Calculated properties

## tetragonal FeCo8 (space group No. 139)
DFT (PBEsol) results
lowest zone-center optical phonon frequency (negative if imaginary): 172.4 1/cm

## orthorhombic Ti3NSe (space group No. 63), Br_Se defect, 1-in-6 replacement
DFT (PBEsol) results
substitution energy E_sub: 1.86 eV

## RhPtPd2Ga2 (space group Pmc21), (110) surface, 7.2 Å film
DFT (PBEsol) results
specific surface energy: 1.95 J/m²

## Zr2Ti2GeSi (space group P4mm)
DFT (LDA) results
electronic DOS in a window of about ±0.4 eV centered on the Fermi energy: 0.842 states/eV per atom

## CaTiIr2Ge (space group I-4m2)
optB88-vdW results
electronic DOS in a window of about ±0.4 eV centered on the Fermi energy: 0.694 states/eV per atom

## monoclinic Ga2SSe2 (space group No. 8), (0 1 0) surface plane, 11.3 Å thick layer
hybrid DFT (HSE06) results
IP: 6.62 eV

## tetragonal In2NbVO8 (space group No. 82)
BEEF-vdW results
remark: doubtful
conduction-band effective mass: 1.44 m_e

## tetragonal PdPtNi2Ge2 (space group No. 99), Au_Pd defect, 1-in-4 replacement
DFT (r2SCAN) results
electronic DOS in a window of about ±0.4 eV centered on the Fermi energy: 0.279 states/eV per atom

## cubic MgScRhZn (space group No. 216), Pt_Rh defect, 1-in-8 replacement
OFR2 results
remark: doubtful: it includes the strain energy of another functional's geometry
substitution energy E_sub: -0.97 eV

## cubic PdIn (space group No. 221)
v2-sregTM results
electronic DOS in a window of about ±0.4 eV centered on the Fermi energy: 0.337 states/eV per atom

## Sc4InAl, (11-20) film, about 7 Å thick, with Cd for the outermost Al
DFT (PBEsol) results
⟨dNN⟩: 2.922 angstrom
thickness between the outermost atoms: 5.221 angstrom
dNN between a substituted site and the rest of the film: 2.793 angstrom

## tetragonal W2IrRh (space group No. 123), (1 1 0) surface plane, 7.7 Å thick layer
DFT (PBEsol) results
electronic DOS in a window of about ±0.2 eV centered on the Fermi energy: 0.967 states/eV per atom

## ordered Zr0.25Ti0.75Se2, neutral V_Ti defect in a sheet, relative to the pure elements, supercell of 36 atoms
DFT (PBEsol) results
remark: doubtful
formation energy E_f: 6.14 eV

## orthorhombic CdHgZnS3 (space group No. 25), neutral Cd_Zn defect (site 1 of 2), relative to the pure elements, supercell of 24 atoms
DFT (PBEsol) results
formation energy E_f: 0.41 eV

## monoclinic Au3Ag8 (space group No. 12)
r2SCAN-L results
remark: doubtful: it includes the strain energy of another functional's geometry
formation energy per atom: -0.05 eV/atom

## WCr, (001)-oriented film, approximately 13 Å thick, {110} in cubic notation, with vanadium replacing the outermost chromium
hybrid DFT (HSE06) results
computed electronic band gap: 0.00 eV